Computed values

tetragonal Ag-In compound AgIn4 (space group I4/mmm, No. 139) | MACE-MPA-0 (machine-learned potential) | VRH shear modulus G: 5.40 GPa | E_Hill: 15.47 GPa | second-order elastic constant C11: 50.06 GPa | second-order elastic constant C12: 33.50 GPa | second-order elastic constant C13: 33.98 GPa | second-order elastic constant C33: 44.87 GPa
monoclinic In2AlPSb2 (space group Pm, No. 6) | PET-OMAD-S (machine-learned potential) | VRH shear modulus G: 21.95 GPa | E_Hill: 57.49 GPa | highest zone-center phonon frequency of the computed cell: 394.0 cm-1 | ν_VRH: 0.310 | HV (empirical estimate): 3.315 GPa | longitudinal sound speed in the polycrystalline material: 3.980 km/s
orthorhombic Ir-Ni-Ag compound IrNi6Ag5 (space group Immm, No. 71) | PET-OMat-S (machine-learned potential) | VRH shear modulus G: 50.20 GPa | E_Hill: 134.6 GPa | highest zone-center phonon frequency of the computed cell: 227.9 cm-1 | ν_VRH: 0.341 | longitudinal sound speed in the polycrystalline material: 4.389 km/s | transverse elastic wave velocity in the polycrystal: 2.158 km/s
rhombohedral Au-Ag-Sn compound Au6AgSn8 (space group R-3, No. 148) | PET-OMat-S (machine-learned potential) | VRH shear modulus G: 6.32 GPa | E_Hill: 18.34 GPa | second-order elastic constant C11: 72.81 GPa | second-order elastic constant C12: 62.53 GPa | second-order elastic constant C13: 54.35 GPa | second-order elastic constant C33: 72.55 GPa
tetragonal HfZrPt2AlBi (space group I-4, No. 82) | PET-MAD-S 1.6 (machine-learned potential) | VRH shear modulus G: 47.72 GPa | E_Hill: 127.4 GPa | highest zone-center phonon frequency of the computed cell: 311.0 cm-1 | E_mix (ref. Zr2Pt2AlBi and Hf2Pt2AlBi, both I-42d): 2.317 meV per atom | ν_VRH: 0.335 | longitudinal sound speed in the polycrystalline material: 4.065 km/s
Ba2Pt2Au2BiAsSb2 (space group Pm) | PET-OMat-S (machine-learned potential) | VRH shear modulus G: 26.42 GPa | E_Hill: 70.23 GPa | highest zone-center phonon frequency of the computed cell: 172.4 cm-1 | E_mix (ref. BaPtAuBiSb and BaPtAuAsSb, both P21/m): 6.063 meV per atom | ν_VRH: 0.329 | longitudinal sound speed in the polycrystalline material: 3.181 km/s
orthorhombic Sc-Ti-In compound Sc5TiIn6 (space group Immm, No. 71) | MACE-MPA-0 (machine-learned potential) | VRH shear modulus G: 38.67 GPa | E_Hill: 96.89 GPa | ν_VRH: 0.253 | longitudinal sound speed in the polycrystalline material: 4.404 km/s | transverse elastic wave velocity in the polycrystal: 2.533 km/s | θD from the mean sound velocity: 298.5 K
monoclinic CdMgZnS3 (cadmium magnesium zinc sulfide) (space group Pm, No. 6) | PET-OMAD-S (machine-learned potential) | VRH shear modulus G: 20.08 GPa | E_Hill: 54.42 GPa | highest zone-center phonon frequency of the computed cell: 358.0 cm-1 | E_mix (ref. CdZn2S3 and CdMg2S3, both R3m): 3.773 meV per atom | ν_VRH: 0.355 | longitudinal sound speed in the polycrystalline material: 4.891 km/s
MnPt4Fe2Co3 (space group P2/m) | PET-OMat-S (machine-learned potential) | VRH shear modulus G: 73.55 GPa | E_Hill: 186.7 GPa | highest zone-center phonon frequency of the computed cell: 249.9 cm-1 | E_mix (ref. MnPt4Co5 and MnPt4Fe5, both P4/m): 1.871 meV per atom | ν_VRH: 0.269 | longitudinal sound speed in the polycrystalline material: 4.089 km/s
rhombohedral Ta-Cr-Ru compound Ta2CrRu3 (space group R-3m, No. 166) | SevenNet-l3i5 (machine-learned potential) | VRH shear modulus G: 45.23 GPa | E_Hill: 127.0 GPa | second-order elastic constant C11: 261.6 GPa | second-order elastic constant C12: 182.8 GPa | second-order elastic constant C13: 192.1 GPa | second-order elastic constant C33: 365.1 GPa
monoclinic In6NSbP2As2 (space group Cm, No. 8) | PET-MAD-S 1.6 (machine-learned potential) | VRH shear modulus G: 26.78 GPa | E_Hill: 70.14 GPa | highest zone-center phonon frequency of the computed cell: 469.7 cm-1 | E_mix (ref. In6NP3As2 and In6NSb3As2, both Cm): 17.38 meV per atom | ν_VRH: 0.310 | HV (empirical estimate): 4.043 GPa
tetragonal ordered AgAl0.5Ga0.5Te2 (space group I-4, No. 82) | PET-OMat-S (machine-learned potential) | VRH shear modulus G: 16.20 GPa | E_Hill: 42.96 GPa | highest zone-center phonon frequency of the computed cell: 288.8 cm-1 | E_mix (ref. AgAlTe2 and AgGaTe2, both I-42d): -0.019 meV per atom | ν_VRH: 0.326 | longitudinal sound speed in the polycrystalline material: 3.406 km/s
hexagonal Y6CoSb2 (yttrium cobalt antimonide) (space group P-62m, No. 189) | PET-OMat-S (machine-learned potential) | VRH shear modulus G: 30.94 GPa | E_Hill: 78.87 GPa | second-order elastic constant C11: 97.36 GPa | second-order elastic constant C12: 45.57 GPa | second-order elastic constant C13: 39.81 GPa | second-order elastic constant C33: 82.88 GPa
orthorhombic Cs-Rb-Tl-Bi compound CsRbTlBi (space group Imm2, No. 44) | PET-OMat-S (machine-learned potential) | VRH shear modulus G: 5.00 GPa | E_Hill: 12.89 GPa | ν_VRH: 0.290 | longitudinal sound speed in the polycrystalline material: 1.744 km/s | transverse elastic wave velocity in the polycrystal: 0.949 km/s | θD from the mean sound velocity: 87.16 K
tetragonal Nb-Au compound NbAu4 (space group I4/m, No. 87) | DFT-PBEsol | VRH shear modulus G: 32.15 GPa | E_Hill: 91.31 GPa | second-order elastic constant C11: 224.5 GPa | second-order elastic constant C12: 177.1 GPa | second-order elastic constant C13: 172.9 GPa | second-order elastic constant C33: 218.4 GPa
tetragonal CoAlGe (cobalt aluminum germanide) (space group P4/nmm, No. 129) | PET-OMat-S (machine-learned potential) | VRH shear modulus G: 61.42 GPa | E_Hill: 157.4 GPa | second-order elastic constant C11: 190.7 GPa | second-order elastic constant C12: 52.78 GPa | second-order elastic constant C13: 88.32 GPa | second-order elastic constant C33: 271.9 GPa
tetragonal ordered Sc2Te0.75S0.25 (space group I4mm, No. 107) | PET-MAD-S 1.6 (machine-learned potential) | VRH shear modulus G: 25.83 GPa | E_Hill: 64.88 GPa | highest zone-center phonon frequency of the computed cell: 302.1 cm-1 | ν_VRH: 0.256 | longitudinal sound speed in the polycrystalline material: 4.275 km/s | transverse elastic wave velocity in the polycrystal: 2.449 km/s
Cd4SeS3 (space group Amm2) | MACE-MPA-0 (machine-learned potential) | VRH shear modulus G: 12.21 GPa | E_Hill: 33.68 GPa | E_mix (ref. CdSe and CdS, both P42/mnm): 5.466 meV per atom | ν_VRH: 0.379 | longitudinal sound speed in the polycrystalline material: 3.724 km/s | transverse elastic wave velocity in the polycrystal: 1.642 km/s
orthorhombic BeCdSe2 (beryllium cadmium selenide) (space group Pmc21, No. 26) | SevenNet-l3i5 (machine-learned potential) | VRH shear modulus G: 21.85 GPa | E_Hill: 57.89 GPa | ν_VRH: 0.325 | longitudinal sound speed in the polycrystalline material: 4.086 km/s | transverse elastic wave velocity in the polycrystal: 2.083 km/s | θD from the mean sound velocity: 244.2 K
orthorhombic Sn5Si (tin silicide) (space group Cmc21, No. 36) | PET-OMat-S (machine-learned potential) | VRH shear modulus G: 17.77 GPa | E_Hill: 45.25 GPa | mixing enthalpy (reference states: Si and Sn, both in space group Cmcm): 66.41 meV per atom | ν_VRH: 0.273 | HV (empirical estimate): 2.683 GPa | longitudinal sound speed in the polycrystalline material: 3.486 km/s
monoclinic Mn-Fe-Co-Ni compound MnFeCo3Ni3 (space group C2/m, No. 12) | MACE-MPA-0 (machine-learned potential) | VRH shear modulus G: 94.43 GPa | E_Hill: 242.5 GPa | ν_VRH: 0.284 | longitudinal sound speed in the polycrystalline material: 6.060 km/s | transverse elastic wave velocity in the polycrystal: 3.328 km/s | θD from the mean sound velocity: 492.4 K
tetragonal Mo-Pt compound Mo5Pt4 (space group I4/mmm, No. 139) | MEAM (force field) | VRH shear modulus G: 97.30 GPa | E_Hill: 261.4 GPa | second-order elastic constant C11: 436.6 GPa | second-order elastic constant C12: 153.8 GPa | second-order elastic constant C13: 244.0 GPa | second-order elastic constant C33: 343.9 GPa
tetragonal Ta-Co-Ni-Al compound Ta2Co5NiAl4 (space group I4/mmm, No. 139) | MACE-MPA-0 (machine-learned potential) | VRH shear modulus G: 81.04 GPa | E_Hill: 212.9 GPa | highest zone-center phonon frequency of the computed cell: 347.7 cm-1 | E_mix (ref. TaCo3Al2 and TaNi3Al2, both P4/mmm): 0.465 meV per atom | ν_VRH: 0.314 | longitudinal sound speed in the polycrystalline material: 5.743 km/s
hexagonal Hf6NiSe2 (hafnium nickel selenide) (space group P-62m, No. 189) | PET-OMat-S (machine-learned potential) | VRH shear modulus G: 62.60 GPa | E_Hill: 159.9 GPa | second-order elastic constant C11: 194.3 GPa | second-order elastic constant C12: 68.73 GPa | second-order elastic constant C13: 92.76 GPa | second-order elastic constant C33: 179.5 GPa